formula	space group	functional	E_f [eV/atom]
cobalt dioxide (CoO₂)	I4/m, #87	r2SCAN+rVV10	-1.13